The (100) facet of AgSrSF (P4/nmm) (thickness t = 8.1 Å) was studied in rev-vdW-DF2 (remark: doubtful: it includes the strain energy of another functional's geometry), where its surface energy equals 0.9 J/m². Within PBE+D3(BJ), BiSb3SeTe5 (Cm) (remark: doubtful: the gap is so narrow that the bands may be crossed or inverted) is found to have a calculated smallest direct gap of 0.101 eV. Within MACE-MPA-0+D3(BJ) (machine-learned potential), ordered Sr0.5Ca0.5TiO3 (Fm-3m) is found to have a volume of 12 Å³ per atom. As substituting for Ge in Si4GeSn3 (Cm) (1 in 4) was studied in DFT (LDA), where its density of states within about 0.4 eV of the Fermi level equals 0.130 states/eV per atom. Al2YLaO6 (P4/mmm) was studied in DFT (r2SCAN), where its volume equals 10 Å³ per atom. The (100) facet of InCuF4 (C2/m) (thickness t = 3.4 Å) was studied in PBE+U+D3(BJ), where its calculated band gap equals 0.0 eV. Within DFT (LDA), Bi on the Ti site (Bi_Ti) in TiGeO4 (Pnc2) (1 out of 4) is found to have a substitution energy of 8.6 eV. The (001) facet of MnP-type palladium monosilicide (thickness t = 18.3 Å) was studied in r2SCAN+rVV10+SOC, where its work function equals 4.7 eV. The (10-10) facet of Ni2Pd (P-3m1) (thickness t = 9.1 Å) was studied in DFT (r2SCAN), where its calculated band gap equals 0.0 eV. Ga substituting for Si (5-fold site) in ThCoSi3 (I4mm) (1 in 15) was studied in r2SCAN+SOC, where its density of states within about 0.4 eV of the Fermi level equals 0.351 states/eV per atom. Within DFT-PBE, the (100) surface of TiCoNiSi2 (I-4m2) (5.4 Å film) (remark: doubtful: it includes the strain energy of another functional's geometry) is found to have a surface energy of 2.3 J/m². Within DFT-PBE, a neutral missing K atom (v_K) (12-fold site) in Mn2K3Cl7 (I4/mmm) (24 atoms per supercell) is found to have a mean outward shift of the defect site's first shell of neighbours of 0.015 Å and a largest shift of a host atom of 0.124 Å. Within HSE06@PBE, the (11-20) facet of LuRbSe2 (R-3m) (thickness t = 6.2 Å) is found to have a calculated band gap of 2.5 eV. CdMg3S3Se (R3m) was studied in WC, where its volume equals 24 Å³ per atom. As measured, bulk C (diamond, Fd-3m) has a band gap of 5.5 eV (bulk). The (110) facet of diamond (carbon) (film thickness: 13.8 Å, termination: H) was studied in DFT-PBEsol, where its calculated band gap equals 2.0 eV. The (111) facet of copper (Fm-3m) (thickness t = 8.4 Å) was studied in DFT (LDA), where its density of states within about 0.2 eV of the Fermi level equals 0.321 states/eV per atom. The (0001) surface of Co2Ni (P-3m1) (6.0 Å film) was studied in SevenNet-0 (machine-learned potential), where its surface energy equals 1.8 J/m². Within DFT-PBEsol, RbLuOS (R3m) is found to have a mean electron mass of 0.34 electron masses. Within DFT-PBEsol, a neutral missing As atom (v_As) (site 2 of 2) in ordered GaP0.25As0.5Sb0.25 (Pmm2) (32 atoms per supercell) is found to have a mean outward shift of the defect site's first shell of neighbours of -0.503 Å and a largest shift of a host atom of 0.770 Å. TaWSTe3 (Pm) was studied in DFT (r2SCAN), where its density of states within about 0.4 eV of the Fermi level equals 0.380 states/eV per atom. Within DFT-PBE, Al on the Si site (Al_Si) in Ge2SiC (R3m) (1 out of 7) is found to have a density of states within about 0.4 eV of the Fermi level of 0.167 states/eV per atom. Within DFT (LDA), the (001) facet of alpha-elemental tin (Fd-3m) (film thickness: 4.9 Å, termination: H) is found to have an electron affinity of 3.7 eV. Within hybrid DFT (HSE06), the (10-10) facet of wurtzite indium(III) nitride (P6_3mc) (thickness t = 12.3 Å) is found to have an ionization potential of 5.7 eV. A neutral missing Si atom (v_Si) (site 1 of 4) in Ni3CoSi8 (C2/m) (36 atoms per supercell) was studied in DFT (LDA), where its density of states within about 0.4 eV of the Fermi level equals 0.262 states/eV per atom. Measurements on MnTe (NiAs type, P63/mmc) find an ordered moment of 5 μB (for Mn). MnTe (P-3m1) was studied in DFT-PBE, where its density of states within about 0.4 eV of the Fermi level equals 0.432 states/eV per atom, its spin polarisation near the Fermi level equals 0.72 % and its largest spin moment on one atom equals 3.760 μB. Within r2SCAN+rVV10, the (100) facet of orthorhombic copper diselenide (thickness t = 12.5 Å) is found to have a density of states within about 0.2 eV of the Fermi level of 0.455 states/eV per atom. Within DFT (LDA), a (110)-oriented slab of GaMn (thickness ≈ 9 Å, indexed as {100} in the underlying cubic cell, Al substituted for the outermost Ga) is found to have a density of states within about 0.2 eV of the Fermi level of 0.678 states/eV per atom, a spin polarisation near the Fermi level of -7.35 % and a largest spin moment on one atom of 2.306 μB. Neutral interstitial Sn (Sn_i) in ordered Sn0.5Ge0.5 (P2_1/m) (supercell size: 24 atoms, chemical potential limit: Sn-rich) was studied in DFT-PBE, where its defect formation energy equals 2.1 eV. ordered Mg0.5Zn0.5Sn0.5Ge0.5O3 (R3) was studied in SevenNet-0 (machine-learned potential), where its elastic constant C44 equals 36.23 GPa, its highest zone-centre vibration of the computed cell equals 616.9 cm⁻¹, its energy of mixing from MgZnSn2O6 and MgZnGe2O6 in the R3 structure equals 8.134 meV/atom, its Poisson's ratio (Hill average) equals 0.331, its longitudinal speed of sound in a polycrystal equals 6.138 km/s and its transverse speed of sound in a polycrystal equals 3.088 km/s. A neutral missing O atom (v_O) (3-fold site) in Cu7NaO4 (C2/m) (24 atoms per supercell) was studied in DFT-PBEsol, where its mean outward shift of the defect site's first shell of neighbours equals -0.184 Å and its largest shift of a host atom equals 0.676 Å. A neutral Si vacancy in MoNiSi (F-43m) (24-atom cell) was studied in DFT-PBEsol (remark: doubtful), where its net spin moment of the cell equals 2.234 μB. Within PW91, the (001) facet of Pt2Mo-type Ni2V (thickness t = 15.0 Å) (remark: doubtful: it includes the strain energy of another functional's geometry) is found to have a surface energy of 2.6 J/m².